Calculations on LaScAl2 in P4/mmm with the RPA on formation and cohesion (on PBEsol's orbitals) yield a formation energy E_f at the RPA level of -0.41 eV atom⁻¹.
Calculations on BaGaSn in No. 156 with the RPA on formation and cohesion (on PBEsol's orbitals) (remark: from white Sn) yield a formation energy E_f at the RPA level of -0.65 eV atom⁻¹.
Calculations on BaTl in No. 139 with the RPA on formation and cohesion (on PBEsol's orbitals) yield a formation energy E_f at the RPA level of -0.45 eV atom⁻¹ and a cohesive energy in the random-phase approximation of 2.40 eV atom⁻¹.
Calculations on Li3Pd in Fm-3m with the RPA on formation and cohesion (on PBEsol's orbitals) yield a formation energy E_f at the RPA level of -0.27 eV atom⁻¹ and a cohesive energy in the random-phase approximation of 2.25 eV atom⁻¹.
With the RPA on formation and cohesion (on PBEsol's orbitals), we obtain for Rh2Be3 in No. 139 a formation energy E_f at the RPA level of -0.58 eV atom⁻¹ and a cohesive energy in the random-phase approximation of 4.66 eV atom⁻¹.
Calculations on NiCuAl2 in Cmmm with the RPA on formation and cohesion (on PBEsol's orbitals) yield a formation energy E_f at the RPA level of -0.43 eV atom⁻¹.
When NiAl (Pm-3m) is measured, the formation enthalpy is -118 kJ/mol, or -0.611 eV/atom. Calculations on NiAl in No. 198 with the RPA on formation and cohesion (on PBEsol's orbitals) yield a formation energy E_f at the RPA level of -0.56 eV atom⁻¹.
Calculations on CaAl2Si2-type BaCd2As2 with the RPA on formation and cohesion (on PBEsol's orbitals) (remark: from grey As) yield a formation energy E_f at the RPA level of -0.74 eV atom⁻¹.
Calculations on Na2MgSn in F-43m with the RPA on formation and cohesion (on PBEsol's orbitals) (remark: from white Sn) yield a formation energy E_f at the RPA level of -0.26 eV atom⁻¹.
Calculations on LiGaGe in No. 186 with the RPA on formation and cohesion (on PBEsol's orbitals) yield a formation energy E_f at the RPA level of -0.30 eV atom⁻¹ and a cohesive energy in the random-phase approximation of 2.90 eV atom⁻¹.
Calculations on Y2AlSi2 in Immm with the RPA on formation and cohesion (on PBEsol's orbitals) yield a formation energy E_f at the RPA level of -0.77 eV atom⁻¹ and a cohesive energy in the random-phase approximation of 4.76 eV atom⁻¹.
Calculations on NaNbSe2 in No. 194 with the RPA on formation and cohesion (on PBE's orbitals) yield a formation energy E_f at the RPA level of -1.19 eV atom⁻¹ and a cohesive energy in the random-phase approximation of 4.30 eV atom⁻¹.